Calculated properties

[HSE06] diamond-cubic Ge, vacancy-N pair (v(Ge)–N(Ge)), at the measured lattice, charge 0, spin 1/2, about Cs symmetry, nucleus: Ge with 4 Ge at 2.45 to 2.46 Å, 4.13 Å from the atom with the most spin (remark: probably depends on the cell's size; sensitive to the k-mesh; rough, as it's sensitive to the k-mesh; the isotropic part lacks core polarization): isotropic ⁷³Ge hyperfine coupling a = -6.71 MHz, axial ⁷³Ge hyperfine coupling b (A∥ = a + 2b) = -2.25 MHz
[r2SCAN on HSE06 geometries] tetragonal GeO2, Cr at the Ge position (Cr(Ge)), charge +1, spin 1/2, about D2h symmetry, nucleus: Ge with 6 O at 1.87 to 1.96 Å, 3.46 Å from the atom with the most spin, mean of 4 alike (remark: the isotropic part lacks core polarization): isotropic ⁷³Ge hyperfine coupling a = -4.26 MHz, axial ⁷³Ge hyperfine coupling b (A∥ = a + 2b) = -0.27 MHz